Calculated properties

[optB88-vdW//rev-vdW-DF2] the reaction Ir(EtCp)(cod)* → Ir(cod)* + (EtCp)* on Ir(211) precovered with 1.1 (EtCp) per nm², 1.82 nm² cell, cod: 1,5-cyclooctadiene (remark: the same calculation in rev-vdW-DF2 missed its lab check on clean surfaces' barriers; the layer rearranges into a higher form than its reference, and a lower one may exist; an adsorbate's ring lies on the surface, and has nearly left its metal; the barrier may be far too high, as the path may not begin at the reactant's lowest pose; the search may have missed a lower arrangement of the layer; the path may rise further; only an estimate, as no saddle converged): reaction barrier measured from the adsorbed reactant = 2.85 eV
[r2SCAN+rVV10] clean In2O3(111) surface of the bixbyite phase, reaction In(OCH3)* + CH3OH(g) → In(OCH3)2* + H* (on O) at a top In atom (originally bonded to 5 O), 1.78 nm^2 surface supercell (remark: not checked against measurements; a state may be metastable): reaction energy of the ligand uptake step = -0.93 eV
[DFT-PBEsol] substitutional Ti on the Ni sublattice at the Σ5 (310)/[001] STGB in fluorite NiSi2, one segregated atom for every 0.92 nm² of boundary (remark: not checked against measurements; the solute relaxes over 1 Å off that site): segregation energy from its most stable form, off the lattice sites beside an empty Ni site, in bulk NiSi2 (negative if bound) (most stable site) = -1.82 eV
[HSE06 on r2SCAN geometries] amorphous In-Ga-Zn-O (In:Ga:Zn = 5:1:6), In atom (bonded to 5 O; 2.80 Å from the defect) at an O vacancy (charge 0; the missing O was bonded to 3 In and 1 Zn; nearest metals Zn at 1.6 Å, In at 2.1 Å, In at 2.3 Å, In at 2.8 Å and In at 2.9 Å) (remark: such values missed their lab check, which had only other elements; a learned potential made the glass): ¹¹⁵In nuclear quadrupole coupling constant (C_Q) = -213 MHz
[CCSD(T)//ωB97X-D3(BJ)] electron-induced dipolar dissociation of gaseous C2F5CH2OH into H⁻ and rearranged CF3CF2CH2O⁺, parent molecule: 2,2,3,3,3-pentafluoro-1-propanol (remark: not checked against measurements): thermodynamic threshold (T = 0 K) = 11.59 eV
[DFT-r2SCAN] RuTi in Pm-3m: q_Bader(Ru), site coordinated by 8 Ti + 6 Ru = -1.41 e, q_Bader(Ti), site coordinated by 8 Ru + 6 Ti = 1.41 e
[RPBE//rev-vdW-DF2] the reaction Rh(MeCp)(chd)* → Rh(cyclo[C(CH2)CHCHCHCH])(chd)* + H* on Rh(100), chd: 1,3-cyclohexadiene: saddle-point energy with respect to the gaseous reactant = 0.60 eV
[HISS] beta-Si3N4, Al–O defect pair (Al_Si–O_N), N site surrounded by 3 Si atoms averaging 1.73 Å away, m_tot(q = -1) = 1 μB, m_tot(q = -2) = 0 μB (remark: one charge is never the lowest (negative U); the pair isn't bound at some charges; such barriers missed their lab check, and real ones can be far lower): height of the crossing point above the initial-state minimum in the configuration coordinate diagram, electron capture at q = -1 = 0.02 eV, ΔE_b for e⁻ capture (Marcus), initial charge state -1 = 0.03 eV, nonradiative hole capture barrier in the Marcus approximation, charge state -2 before capture = 2.16 eV
[B3LYP-D4/C-PCM] first transition state in the aqueous cleavage of the Ge-O bond of Ge(GeH3)(OH)2-OGeH3 (a cluster model of germanium's native oxide) by F⁻, 3 further explicit waters, etchant at 1 mol/L, associative path; at this point: Ge-F forms: Ge–O_LG distance (LG: leaving group) = 1.821 angstrom, imag. freq. (abs. value) = 76 cm⁻¹, incipient Ge–F bond length = 2.497 angstrom, angle between the incoming and leaving groups at the reaction center = 171 °
[dielectric-dependent range-separated hybrid r2SCAN] Ti_W in freestanding 1L WSe2 (2H phase, biaxial strain ε = −2%) (remark: such values missed their lab check): (+/0) level relative to the valence band maximum = 0.18 eV, (+/0) level's depth below the conduction band minimum = 2.48 eV, position of the +1/0 defect transition level relative to E_vac = -5.52 eV, (0/-) level relative to the valence band maximum = 1.01 eV, (0/-) level's depth below the conduction band minimum = 1.66 eV, position of the 0/-1 defect transition level relative to E_vac = -4.69 eV
[DFT-r2SCAN] Al3Pd2 (10-10) surface in P-3m1, #164, D513 structure, 18.2 Å slab, relaxed in the 1×1 cell, cut between atomic planes 1.22 Å apart, with Al outermost on one side and Pd and Al on the other, on the side cut with Al outermost, for the Al atom 1.26 Å below the outermost atom: z − z_bulk (z along the outward surface normal) = -0.11 angstrom, displacement parallel to the surface from the ideal bulk site = 0.07 angstrom, q_Bader = 1.50 e, closest Al-Pd contact = 2.531 angstrom
[DFT-HSE06] rhombohedral TiBaO3 in R3m, #160, Ru substitutional on Ba (remark: a further charge may be stable): most positive thermodynamically stable charge state = 4 e
[r2SCAN with a full core hole] non-crystalline In-Ga oxide of metal composition In:Ga = 2:1, O atom (neighbours In at 2.12 Å (which has 5 O), In at 2.13 Å (5 O), Ga at 2.20 Å (5 O), In at 2.38 Å (6 O); 2.22 Å from the defect) at an O vacancy (charge +2; the missing O was bonded to 4 In; nearest metals In at 2.2 Å, In at 2.3 Å, In at 2.3 Å, In at 2.5 Å and In at 3.6 Å) (remark: such values missed their lab check; a learned potential made the glass): O K-edge onset energy relative to that of the same atom in the defect-free cell = 0.03 eV, O K-edge absorption centroid shift relative to the same atom without the defect = -0.95 eV
[r2SCAN+rVV10] p-OSG (SiCOH) with 2 CH3 per 3 Si (cell composition Si27C18O45H54), reaction Si-CH3 + CH3OH → Si-OCH3 + CH4 of one molecule with one Si-CH3 bond, avg. over 3 typical bond sites (remark: this method missed its lab check on reaction energies; the glass is a bond-switching model): reaction energy (relative to the gas-phase molecule and pristine glass, by-product in the gas phase, negative if exothermic) = -1.23 eV
[r2SCAN+rVV10] a shorted capacitor of tetragonal (P4mm) PbZr0.5Ti0.5O3 (001) between Pd(001) electrodes, 16 cation planes thick, ending in (Zr,Ti)O2 below and PbO above, ordered alloy, fcc Pd strained to fit the film, single domain, polarized toward the top interface (remark: not checked against measurements; sensitive to the k-mesh; sensitive to spin): out-of-plane electric field in the film (negative when opposite to the polarization) = 0.7 MV/cm
[optB88-vdW//rev-vdW-DF2] Si3H8* → SiH3SiHSiH3* + H* on tetragonal WSi2(112), Si-terminated, 4.0 N(CH3)2 nm⁻² precoverage, cell cross-section 1.24 nm^2 (remark: the same calculation in rev-vdW-DF2 missed its lab check on clean surfaces' barriers; it binds differently on the clean surface): transition-state energy relative to that on the clean surface, both referenced to the gas phase = 0.85 eV
[HSE06 on r2SCAN geometries] non-crystalline Ga-Zn oxide of metal composition Ga:Zn = 1:5, O atom (bonded to 4 Zn; 3.28 Å from the defect) at an O vacancy (charge +2; the missing O was bonded to 1 Ga and 3 Zn; nearest metals Ga at 2.0 Å, Zn at 2.1 Å, Zn at 2.6 Å, Zn at 2.7 Å and Ga at 3.2 Å) (remark: such values missed their lab check; a learned potential made the glass): ¹⁷O QCC (C_Q) = -2.30 MHz
[a mean-field microkinetic model on rev-vdW-DF2 (worse than guessing on published processes)] thermal ALD of Ni2Al3 from bis(ethylcyclopentadienyl)nickel with subsequent AlH(CH3)2 doses, on the (10-11) face of Ni2Al3 terminated by Al, doses: 10 Pa for 2 s then 100 Pa for 10 s, with 5 s purges (remark: this model missed its lab check; the model has no sink for the precursor's carbon, so any that stays limits growth; the cycles deposit an excess of the co-reactant's metal, with solid C favoured; the co-reactant alone keeps depositing its own metal): net Al gain per ALD cycle at a substrate temperature of 300 °C = 980000 atoms/nm², net Ni gain per ALD cycle at a substrate temperature of 300 °C = 0.00 atoms/nm²
[r2SCAN on HSE06 geometries] HfO2 in Pca21, Sc on Hf's site next to Si on Hf's site, charge -2, spin 1/2, about C1 symmetry, nucleus: O with 3 Hf at 2.07 to 2.18 Å, 2.58 Å from the atom with the most spin (remark: the electron may be partly the host's own; in a test radical the isotropic part was over 25% off the all-electron value): ¹⁷O isotropic hyperfine coupling constant = -26.0 MHz, ¹⁷O dipolar hyperfine coupling T (A∥ = a_iso + 2T) = -3.35 MHz
[DFT-r2SCAN] Ga2O3 (amorphous), Ga atom (bonded to 5 O; 2.42 Å from the defect) at an O vacancy holding two H (charge +2; as one H on metal and a hydroxyl; the missing O was bonded to 3 Ga; nearest metals Ga at 1.7 Å, Ga at 2.1 Å, Ga at 2.9 Å, Ga at 3.3 Å and Ga at 3.4 Å) (remark: such values missed their lab check; a learned potential made the glass): ⁷¹Ga quadrupole coupling constant (C_Q) = 15.4 MHz, η_Q = 0.20
[PBEsol on rescaled r2SCAN geometries] CoSi2 in Fm-3m, free-standing 1.13 nm thick (110) film, 6 atomic layers, with 5 N atoms/nm² adsorbed in an ordered layer on the top face, 300 K, current along [1-10] (remark: not checked against measurements): ballistic conductance per unit width at E − E_F = -0.2 eV = 8.32 G₀/nm, ballistic conductance per unit width at E − E_F = -0.1 eV = 7.62 G₀/nm, ballistic conductance per unit width at E − E_F = +0.1 eV = 7.44 G₀/nm, ballistic conductance per unit width at E − E_F = +0.2 eV = 7.86 G₀/nm
[DFT-r2SCAN] amorphous In-Ga-Zn-O (In:Ga:Zn = 4:2:3), H atom (neighbours Zn at 1.58 Å (which has 3 O), Ga at 1.79 Å (4 O); nearest O at 2.39 and 2.56 Å) at an O vacancy with one H 3.1 Å away (charge 0; as H on metal; the missing O was bonded to 1 In, 1 Ga and 2 Zn; the metals nearest to the vacant site are Zn at 1.9 Å, In at 2.2 Å, In at 2.4 Å, Ga at 2.7 Å and Ga at 3.4 Å) (remark: not checked against measurements; a learned potential made the glass; it may ionize in a larger cell; this form is never the stable one in HSE06): ¹H a_iso = 21.8 MHz, smallest-magnitude principal value of the ¹H hyperfine tensor = 20.5 MHz, A_mid(¹H) (hyperfine principal value of intermediate magnitude) = 20.7 MHz, principal value of A(¹H) with the largest magnitude = 24.2 MHz
[DFT-r2SCAN] TiN(001)/m-ZrO2(010)/TiN(001) stack, added Al atom (bonded to 5 O at 1.78 to 1.97 Å; 2.4 Å into the monoclinic ZrO2(010) from the electrode's outer plane) at Al on N's site (2.4 Å into the monoclinic ZrO2(010) from the electrode's outer plane) in a stack (remark: one small model of the interface; the stack has a lower, rebuilt form; includes a wider rearrangement of the stack; atoms move off their sites; the stack's own moments are left out): Bader partial charge q of aluminum (ground state) = 2.53 e, occupancy gain of the atom carrying the core hole (states within about ±1 eV of E_F) = 0.08
[LC-ωPBE-D3(BJ)/SMD//B3LYP-D4] aqueous-phase rupture of the Si–O linkage in Si(OSiH3)(OH)2-OH, a cluster mimicking SiO2, by a pair of HF molecules, associative mechanism, 3 additional explicit waters, preformed etchant complex at 1 mol/L (remark: this method missed its lab check): Gibbs free energy of TS3 (Si-O bond cleavage and H transfer) relative to the separated reactants at 25 °C = 38.4 kJ/mol, free energy of the product complex with respect to the isolated reactants at 25 °C = 0.8 kJ/mol